Formula, Space group, System, observed, Theory, Remark, Result
cubic RhCoMnHf, F-43m, uniaxial [001] strain of +1%, -, rMS-RPBEl, -, mean density of states in a window of roughly ±0.2 eV centred on E_F 0.378 states/eV per atom; mean Fermi speed 4.205 10⁵ m/s; spin polarization ratio near the Fermi energy 60.73 %; highest spin moment of any atom 3.817 μ_B
tetragonal Pt5Ta4, I4/mmm, in the Ta4Co5 lattice, -, GGA-PBEsol, -, mean density of states in a window of roughly ±0.2 eV centred on E_F 0.766 states/eV per atom
Cr8Ru, I4/mmm, -, -, r²SCAN, -, mean density of states in a window of roughly ±0.2 eV centred on E_F 0.883 states/eV per atom
AgTeS2, Pmn21, at 2 GPa, -, r²SCAN+D3(BJ)-ATM, -, mean density of states in a window of roughly ±0.2 eV centred on E_F 0.211 states/eV per atom
tetragonal AgTbLa2, I4/mmm, -, -, HSE, -, mean density of states in a window of roughly ±0.2 eV centred on E_F 0.889 states/eV per atom; spin polarization ratio near the Fermi energy -4.28 %; highest spin moment of any atom 6.230 μ_B
monoclinic In5Cu2Ag, Cm, under biaxial strain of -1.6% in the (001) plane, -, GGA-PBEsol, "doubtful: the k-mesh, or the interpolation on it, may be too coarse", mean density of states in a window of roughly ±0.2 eV centred on E_F 0.323 states/eV per atom
Nb3MoC4, R-3m, -, -, HSE, -, mean density of states in a window of roughly ±0.2 eV centred on E_F 0.308 states/eV per atom
Ag2Te2Se, C2/m, "-4.5% biaxial strain in the (001) plane, other dimensions held", -, GGA-PBEsol, -, mean density of states in a window of roughly ±0.2 eV centred on E_F 0.438 states/eV per atom; average in-plane stress (σ_xx + σ_yy)/2 (tensile > 0) -6.972 GPa
monoclinic CuCo2, P2/m, -, -, EV93, -, mean density of states in a window of roughly ±0.2 eV centred on E_F 1.004 states/eV per atom; spin polarization ratio near the Fermi energy -69.92 %; highest spin moment of any atom 1.722 μ_B
Y2Sb2Te3, R-3m, -, -, mBEEF, -, mean density of states in a window of roughly ±0.2 eV centred on E_F 0.973 states/eV per atom
Y4Zn4AlPb, P4/m, -2.4% biaxial strain in the (100) plane, -, HSE, -, mean density of states in a window of roughly ±0.2 eV centred on E_F 0.419 states/eV per atom; total energy per atom referenced to zero strain 12.39 meV per atom; average in-plane stress (σ_xx + σ_yy)/2 (tensile > 0) -3.649 GPa
tetragonal NpAs2, P4/nmm, -, "ordered moment 1.45 μB (single crystal, for Np, ferromagnetic phase below 18 K, moments along c, neutron diffraction)", LDA+SOC, -, mean density of states in a window of roughly ±0.2 eV centred on E_F 1.536 states/eV per atom; highest spin moment of any atom 2.211 μ_B; magnitude of the largest atomic orbital magnetic moment 2.762 μ_B
tetragonal Ru4VGe3, I4/mmm, -, -, GGA-PBEsol, -, mean density of states in a window of roughly ±0.2 eV centred on E_F 0.499 states/eV per atom; highest spin moment of any atom 0.749 μ_B
Pd2Se3, R-3m, at 1 GPa, -, LDA, -, mean density of states in a window of roughly ±0.2 eV centred on E_F 0.533 states/eV per atom
tetragonal CuCrTa2, P4/mmm, -, -, vdW-DF, -, mean density of states in a window of roughly ±0.2 eV centred on E_F 0.948 states/eV per atom; mean Fermi speed 2.864 10⁵ m/s
orthorhombic SnAuCu2, Cmmm, in the Cu2InSn lattice, -, r²SCAN, -, mean density of states in a window of roughly ±0.2 eV centred on E_F 0.340 states/eV per atom
γ-Fe, -, uniaxial [110] strain of -1%, "unstrained Fe (fcc, Fm-3m): ordered moment 0.7 μB (for Fe, metastable fcc phase)", r²SCAN+SOC, -, mean density of states in a window of roughly ±0.2 eV centred on E_F 0.799 states/eV per atom; highest spin moment of any atom 2.843 μ_B; magnitude of the largest atomic orbital magnetic moment 0.039 μ_B
hexagonal WC, P-6m2, +1.2% uniaxial strain along [1-100], -, r²SCAN+SOC, -, mean density of states in a window of roughly ±0.2 eV centred on E_F 0.136 states/eV per atom; total energy per atom referenced to zero strain 2.991 meV per atom; uniaxial stress σ (positive in tension) 7.575 GPa
orthorhombic AlSb, Cmcm, -, -, SG4, -, mean density of states in a window of roughly ±0.2 eV centred on E_F 0.321 states/eV per atom; mean Fermi speed 8.979 10⁵ m/s
hexagonal Al2CdC, P6_3/mmc, -, -, r²SCAN, -, mean density of states in a window of roughly ±0.2 eV centred on E_F 0.283 states/eV per atom
monoclinic WHfSeTe3, Pm, -, -, r²SCAN, -, mean density of states in a window of roughly ±0.2 eV centred on E_F 0.538 states/eV per atom
tetragonal Ag4Ge, P4/nbm, -, -, HSE, doubtful, mean density of states in a window of roughly ±0.2 eV centred on E_F 0.286 states/eV per atom
CaMgCd2Al2, P-3m1, -, -, r²SCAN, -, mean density of states in a window of roughly ±0.2 eV centred on E_F 0.346 states/eV per atom
TaNiAgAl, F-43m, -, -, WC, -, mean density of states in a window of roughly ±0.2 eV centred on E_F 0.604 states/eV per atom; mean Fermi speed 3.032 10⁵ m/s